DFT results

MgCu2-type Al2Sc by DFT (r2SCAN) → compression modulus 95 GPa